DFT results

## hafnium zirconium cobalt antimonide (Hf3Zr3CoSb2) (P-62m), neutral Sb monovacancy (VSb), 27-atom host supercell
r2SCAN+SOC results
DOS within ~0.4 eV of E_F: 0.887 states/eV per atom

## intermetallic Zr2PtPdAl2 (P-6m2)
DFT (LDA) results
DOS within ~0.4 eV of E_F: 0.623 states/eV per atom

## Nb6FePd (Pm-3)
revTPSS results
DOS within ~0.4 eV of E_F: 0.933 states/eV per atom

## Hf2Ir2Co2InGa (P-4m2), Tl-for-In substitution (TlIn), 1 of 4 replaced
DFT-PBEsol results
DOS within ~0.4 eV of E_F: 0.475 states/eV per atom
spin polarization ratio near the Fermi energy: 22.65 %
total magnetic moment per cell: 8.01 μB
maximum local spin moment: 0.950 μB